Simulation summary

crystal, system, theory, remark, "film thickness from the topmost atom of the uncoated substrate to the topmost atom of the monolayer, ignoring hydrogen [Å]"
pristine (110) face of RuAl, "ordered monolayer of the carboxylic acid C9H18O2 (R-COOH → RCOO* + ½ H2, R = octyl), grafting density 5.32 molecules/nm², 2 per simulation cell", rev-vdW-DF2, this kind of calculation missed its lab check; r2SCAN+rVV10's magnetism here may be an artefact, 11.5
bare Ni(111), "ordered monolayer of the thiol C18H38S (R-SH → RS* + ½ H2, R = octadecyl), 5.5 molecules per nm², 2 per cell", rev-vdW-DF2, this kind of calculation missed its lab check, 23.3